Relaxed structures from a DFT study of a Si dangling bond (backed by two Si and one Ge, a model of the Pb1 centre) near the interface of SiO2 on Si0.75Ge0.25(001) strained to Si

They can include metastable forms and reference structures, such as a clean host or a free molecule. Learned potentials proposed many of the starting structures, and made any amorphous part.

A reaction's end (FGe20H7O70Si113), relaxed in HSE06:
211
Lattice="10.8886 0 0 0 10.8886 0 0.5327 0.1803 30.2467" pbc="T T T"
O 2.794 8.204 0.168
O 8.298 2.724 0.27
Si 4.392 4.132 0.65
Si 1.636 7.111 0.606
Si 3.914 9.326 0.639
Si 1.262 1.292 0.719
Si 7.226 1.577 0.776
Si 7.439 7.393 0.778
Si 9.131 9.119 0.759
Si 9.413 3.791 0.852
Si 2.796 5.43 1.853
Si 5.56 8.215 1.948
Si 2.797 0.043 1.976
Si 8.297 5.537 1.982
Si 0.076 8.212 1.976
Si 5.66 2.78 2.064
Si 8.271 10.862 2.102
Si 10.912 2.617 2.182
Si 4.185 1.415 3.323
Si 1.48 4.083 3.315
Si 4.181 6.791 3.261
Si 1.447 9.562 3.349
Si 6.976 4.163 3.403
Si 9.676 6.82 3.38
Si 6.829 9.563 3.407
Si 9.589 1.291 3.522
Si 2.851 2.773 4.704
Ge 5.507 5.46 4.743
Si 2.848 8.184 4.652
Si 8.271 8.201 4.705
Ge 5.481 0.035 4.783
Si 8.287 2.77 4.777
Ge 0.117 5.421 4.756
Ge 0.099 10.832 4.84
Ge 1.495 1.411 6.145
Si 4.161 4.091 6.149
Ge 1.51 6.847 6.122
Ge 6.918 6.855 6.14
Si 4.127 9.514 6.134
Ge 6.902 1.425 6.167
Si 9.636 4.072 6.174
Si 9.58 9.49 6.184
Si 10.987 2.74 7.547
Si 5.518 2.771 7.538
Si 8.275 5.442 7.511
Si 2.841 5.459 7.529
Si 5.514 8.209 7.518
Si 10.973 8.166 7.518
Si 2.818 10.885 7.524
Si 8.263 10.9 7.533
Si 4.159 1.395 8.858
Si 9.608 1.385 8.897
Si 1.484 4.086 8.878
Si 6.915 4.099 8.884
Si 4.171 6.846 8.893
Si 9.622 6.805 8.866
Si 1.445 9.526 8.87
Si 6.886 9.551 8.879
Si 2.852 2.755 10.246
Si 8.263 8.177 10.196
Si 8.269 2.761 10.266
Ge 10.975 5.421 10.257
Ge 5.534 5.454 10.273
Si 2.814 8.212 10.255
Ge 5.499 10.925 10.258
Ge 10.96 10.871 10.274
Ge 1.5 1.387 11.648
Si 9.56 9.483 11.624
Ge 6.874 1.431 11.685
Si 4.176 4.083 11.674
Si 9.617 4.081 11.677
Ge 1.479 6.811 11.666
Ge 6.939 6.852 11.671
Si 4.125 9.58 11.657
Si 10.995 2.728 13.009
Si 10.897 8.127 12.994
Si 5.514 8.252 12.971
Si 8.201 10.831 12.973
Si 5.51 2.801 13.122
Si 2.868 5.441 13.058
Si 8.297 5.452 13.062
Si 2.819 10.918 13.1
Si 9.597 1.293 14.232
Si 4.234 6.899 14.349
Si 1.376 9.466 14.296
Si 1.485 4.063 14.379
Si 6.83 9.549 14.401
Si 4.159 1.43 14.499
Si 6.943 4.155 14.462
Si 9.591 6.823 14.472
Si 8.34 2.663 15.636
Si 10.863 10.768 15.605
Si 2.768 8.183 15.657
Ge 11.012 5.42 15.793
Ge 5.754 5.763 15.817
Si 8.205 8.238 15.776
Si 2.995 2.979 15.856
Ge 5.531 10.938 15.878
O 1.033 0.821 16.409
Si 10.074 3.562 16.921
Si 4.153 4.623 16.997
Si 7.25 1.207 17.108
Si 1.749 6.604 17.052
Si 3.91 9.628 17.069
Si 9.34 9.777 17.064
O 2.381 2.569 17.362
Si 0.852 2.026 17.485
Ge 6.89 7.209 17.488
O 2.991 5.653 17.565
O 8.311 10.945 17.611
H 2.979 10.544 17.776
O 4.87 3.962 18.299
O 6.743 2.087 18.382
F 9.475 3.808 18.391
O 1.034 7.272 18.354
O 9.904 8.987 18.389
Si 5.264 8.566 18.599
O 0.361 1.342 18.863
O 1.049 4.281 18.964
Si 6.176 3.432 19.079
H 1.95 4.596 19.066
O 9.531 6.431 19.148
Si 10.564 7.692 19.112
O 7.301 4.582 19.199
Si 7.944 6.063 19.38
O 5.853 9.837 19.473
H 0.553 4.614 19.715
O 4.667 7.521 19.727
Si 10.862 1.221 20.415
O 5.687 3.069 20.556
O 10.994 8.114 20.611
O 9.259 1.097 20.695
O 7.765 6.378 20.982
Si 5.57 10.357 20.983
O 0.644 10.73 20.952
O 4.586 0.738 21.08
O 0.521 2.51 21.192
O 3.146 2.881 21.308
Si 4.497 7.616 21.339
Si 4.631 2.301 21.486
Si 10.885 9.393 21.59
O 6.981 10.809 21.601
O 2.986 7.162 21.696
Si 8.54 0.185 21.836
O 1.51 4.876 21.777
O 4.846 9.14 21.78
O 9.308 9.652 21.866
Si 1.714 3.252 21.966
O 5.49 6.634 22.136
Si 6.995 6.116 22.389
Si 2.297 6.023 22.611
O 6.968 4.551 22.829
O 5.184 2.535 22.989
O 0.754 9.108 22.977
O 8.71 0.91 23.261
O 3.467 5.226 23.385
O 1.579 2.762 23.488
O 7.638 6.96 23.615
O 1.342 6.684 23.72
Si 6.197 3.501 23.803
H 2.051 3.219 24.189
Si 0.624 8.052 24.185
O 9.978 7.718 24.459
O 7.211 2.561 24.628
Si 8.086 1.206 24.71
O 5.353 4.353 24.894
Si 3.938 5.113 24.914
Si 8.539 7.222 24.933
O 7.175 10.823 25.173
O 1.287 8.649 25.51
O 2.769 4.217 25.6
O 4.072 6.576 25.562
O 9.326 1.466 25.713
O 8.687 5.828 25.757
O 7.936 8.385 25.895
O 5.423 8.848 25.974
H 2.791 10.604 26.067
Si 6.868 9.575 26.166
O 0.744 2.722 26.422
Si 4.526 7.675 26.66
Si 2.103 9.448 26.651
Si 10.134 2.252 26.861
Si 2.021 3.587 26.887
O 9.322 3.618 27.207
Si 8.94 5.197 27.225
O 3.207 8.401 27.255
O 3.092 2.633 27.62
O 5.263 4.172 27.67
O 6.904 10.201 27.666
O 1.611 4.807 27.847
O 5.369 6.853 27.782
O 1.069 9.974 27.782
O 10.157 6.031 27.924
O 5.352 1.468 27.991
O 10.309 1.189 28.078
O 7.576 5.377 28.065
Si 4.551 2.84 28.275
Si 5.996 5.466 28.344
Si 6.133 0.252 28.735
Si 0.548 5.553 28.802
Si 10.998 10.789 28.794
O 9.905 9.769 29.429
O 1.343 6.756 29.529
H 7.696 7.332 29.591
O 5.083 10.216 29.551
O 7.195 0.954 29.72
O 4.407 3.141 29.858
O 10.879 4.486 29.867
O 5.747 5.385 29.948
H 2.354 2.433 30.015
O 0.941 0.391 30.082

A reaction's end (FGe20H7O70Si113), relaxed in HSE06:
211
Lattice="10.8886 0 0 0 10.8886 0 0.5327 0.1803 30.2467" pbc="T T T"
O 2.799 8.2 0.166
O 8.305 2.719 0.272
Si 1.641 7.106 0.603
Si 3.919 9.323 0.634
Si 1.259 1.291 0.722
Si 4.391 4.131 0.651
Si 7.23 1.573 0.774
Si 7.441 7.388 0.777
Si 9.132 9.115 0.754
Si 9.42 3.788 0.851
Si 2.8 5.429 1.856
Si 5.564 8.212 1.947
Si 2.799 0.037 1.972
Si 8.3 5.532 1.98
Si 0.078 8.206 1.97
Si 5.661 2.774 2.06
Si 8.274 10.857 2.099
Si 10.92 2.621 2.186
Si 4.188 1.408 3.321
Si 1.486 4.082 3.321
Si 4.186 6.788 3.263
Si 1.45 9.554 3.345
Si 6.978 4.156 3.401
Si 9.68 6.814 3.378
Si 6.833 9.559 3.407
Si 9.594 1.286 3.519
Si 2.856 2.766 4.706
Ge 5.511 5.453 4.741
Si 2.85 8.178 4.652
Si 8.275 8.194 4.704
Ge 5.483 0.029 4.783
Si 8.291 2.762 4.776
Ge 0.119 5.417 4.759
Ge 0.103 10.824 4.837
Ge 1.5 1.399 6.143
Ge 1.514 6.841 6.125
Ge 6.922 6.846 6.139
Si 4.13 9.506 6.135
Ge 6.906 1.417 6.168
Si 4.167 4.083 6.15
Si 9.639 4.063 6.175
Si 9.584 9.482 6.184
Si 10.991 2.726 7.546
Si 5.523 2.764 7.54
Si 8.278 5.433 7.512
Si 2.845 5.45 7.53
Si 5.517 8.199 7.517
Si 10.977 8.158 7.521
Si 2.821 10.876 7.525
Si 8.266 10.89 7.534
Si 4.162 1.386 8.859
Si 9.612 1.372 8.901
Si 1.489 4.071 8.875
Si 6.921 4.089 8.889
Si 4.176 6.836 8.896
Si 9.624 6.795 8.867
Si 1.449 9.516 8.875
Si 6.888 9.54 8.878
Si 2.855 2.743 10.249
Ge 10.977 5.402 10.249
Si 8.263 8.165 10.197
Si 8.276 2.75 10.27
Ge 5.539 5.443 10.278
Si 2.818 8.201 10.259
Ge 5.502 10.915 10.256
Ge 10.961 10.857 10.282
Si 9.56 9.464 11.631
Ge 1.501 1.377 11.652
Ge 6.88 1.417 11.685
Si 4.183 4.068 11.679
Si 9.625 4.068 11.683
Ge 1.482 6.786 11.656
Ge 6.944 6.841 11.676
Si 4.129 9.573 11.659
Si 11.006 2.721 13.021
Si 10.891 8.084 12.986
Si 5.518 8.244 12.972
Si 8.205 10.821 12.979
Si 5.519 2.784 13.127
Si 2.871 5.426 13.059
Si 8.305 5.441 13.067
Si 2.819 10.907 13.104
Si 9.599 1.287 14.24
Si 4.226 6.896 14.342
Si 1.371 9.427 14.266
Si 1.498 4.053 14.396
Si 6.833 9.537 14.407
Si 4.162 1.423 14.507
Si 6.949 4.146 14.465
Si 9.602 6.79 14.495
Si 10.864 10.723 15.574
Si 8.331 2.646 15.653
Si 2.744 8.158 15.653
Ge 11.013 5.372 15.83
Ge 5.742 5.752 15.8
Si 8.216 8.227 15.781
Si 3.017 2.978 15.878
Ge 5.516 10.914 15.885
O 1.114 0.734 16.331
Si 10.098 3.468 16.944
Si 4.153 4.639 17.022
Si 7.235 1.184 17.108
Si 1.744 6.585 17.078
Si 3.879 9.609 17.067
Si 9.345 9.772 17.073
Si 0.893 1.907 17.421
O 2.389 2.529 17.368
Ge 6.849 7.223 17.466
O 3.017 5.685 17.564
O 8.31 10.939 17.608
H 2.963 10.532 17.782
O 4.934 4.018 18.31
O 1.023 7.315 18.337
O 6.757 2.083 18.39
O 9.896 9.007 18.413
O 9.761 3.62 18.567
Si 5.244 8.578 18.602
O 0.426 1.226 18.807
H 8.859 3.851 18.847
Si 6.217 3.443 19.071
O 7.449 4.539 19.125
F 1.077 4.583 19.129
O 9.505 6.462 19.134
Si 10.567 7.707 19.123
H 11.059 4.302 19.156
Si 7.919 6.12 19.361
O 5.845 9.868 19.438
O 4.694 7.542 19.757
Si 10.914 1.216 20.368
O 5.77 3.142 20.571
O 10.992 8.123 20.623
O 9.309 1.121 20.672
Si 5.583 10.414 20.945
O 4.623 0.815 21.021
O 0.601 2.546 21.046
O 7.704 6.366 20.959
O 0.674 10.739 20.967
O 3.204 2.982 21.249
Si 4.503 7.678 21.366
Si 4.666 2.37 21.46
O 7.008 10.852 21.54
Si 10.898 9.408 21.598
O 2.998 7.218 21.727
Si 8.564 0.22 21.807
O 1.508 4.92 21.829
O 4.844 9.218 21.76
Si 1.745 3.304 21.882
O 9.32 9.681 21.861
O 5.505 6.731 22.197
Si 6.991 6.154 22.408
Si 2.32 6.056 22.629
O 6.952 4.594 22.855
O 5.196 2.563 22.977
O 0.756 9.121 22.988
O 8.704 0.945 23.236
O 1.603 2.712 23.376
O 3.509 5.263 23.383
O 7.706 6.989 23.596
Si 6.194 3.522 23.816
O 1.394 6.719 23.767
H 2.025 3.168 24.108
Si 0.66 8.081 24.211
O 10.022 7.73 24.515
O 7.215 2.576 24.627
Si 8.086 1.217 24.693
O 5.347 4.347 24.919
Si 3.936 5.12 24.919
Si 8.57 7.238 24.942
O 7.177 10.829 25.15
O 1.326 8.717 25.516
O 2.752 4.22 25.573
O 4.072 6.571 25.593
O 9.325 1.464 25.701
O 8.684 5.838 25.761
O 7.947 8.401 25.892
O 5.432 8.846 25.968
H 2.839 10.647 26.133
Si 6.872 9.585 26.153
O 0.745 2.713 26.402
Si 4.538 7.68 26.672
Si 2.137 9.482 26.681
Si 10.136 2.249 26.849
Si 2.018 3.587 26.865
O 9.329 3.618 27.196
Si 8.943 5.197 27.224
O 3.228 8.416 27.275
O 3.094 2.641 27.603
O 5.261 4.182 27.676
O 6.904 10.219 27.65
O 1.603 4.801 27.831
O 5.389 6.864 27.795
O 1.093 9.987 27.811
O 10.158 6.031 27.927
O 5.348 1.477 27.998
O 10.31 1.188 28.068
O 7.582 5.368 28.071
Si 4.545 2.849 28.273
Si 6.003 5.469 28.351
Si 6.134 0.258 28.731
Si 0.552 5.547 28.797
Si 10.994 10.794 28.801
O 9.9 9.764 29.422
O 1.354 6.746 29.524
O 5.091 10.213 29.548
H 7.697 7.327 29.591
O 7.2 0.955 29.715
O 4.392 3.15 29.857
O 10.886 4.481 29.865
H 2.352 2.413 30
O 5.754 5.383 29.956
O 0.904 0.4 30.108
